Crystal & Functional & Ti-Cl separation at the saddle point for the dissociating bond [angstrom] & Modulus of the imaginary harmonic frequency of the transition structure on a rigid slab [cm-1] & q$_{ads}$(TS), net Bader charge [e] & ΔZPE‡ (forward) [eV] \\
\hline
decomposition of chemisorbed or physisorbed Ti(NH$_{3}$)Cl$_{2}$ to surface-bound Ti(NH$_{3}$)Cl and Cl on N/Ti-terminated TiN(100) & rev-vdW-DF2 & 3.35 & 49 & -0.03 & -0.02 \\